| Compound | Case | Method | Remark | Result |
|---|---|---|---|---|
| the bcc Mo(110) / 4 atomic planes of CsCl-type NiAl(110) / bcc Mo(110) junction | listed from the bottom up, matched at 6:4:6 surface cells, strained by up to 3.1%, each crystal's close-packed rows turned from the last one's by 16° then 16° | r2SCAN meta-GGA | an idealized interface | σ_Bader(Mo, bottom) -0.6 e/nm²; net Bader charge of the NiAl normalised by interface area 1.2 e/nm²; net Bader charge per unit area of the upper Mo -0.6 e/nm² |
| bcc Mo(110) / ThSi2-type LaSi2(100) junction | listed bottom to top, common cell with 26:3 surface unit cells, peak strain 1.4%, successive crystals' close-packed directions rotated 7° | r2SCAN meta-GGA | an idealized interface; a layer is distorted or partly rebuilt; a lower structure may exist | σ_Bader(Mo, bottom) 0.5 e/nm²; areal net Bader charge of the upper LaSi2 -0.5 e/nm² |